DFT results

A neutral Sb-on-In antisite (next to 3 P and 1 Sb) in In3GaP3Sb (space group Pm) (32-atom cell, from the pure elements) was studied in PBE+D3(BJ) (remark: doubtful: it includes the strain energy of another functional's geometry), where its formation energy equals 1.70 eV.